Computed values

K2Ta4V2O13 [C2/m] / PBE+U / a: 16.11 Å / unit-cell parameter b: 3.997 Å / cell parameter along the c axis: 9.594 Å / interaxial angle β in the conventional cell: 100.2 deg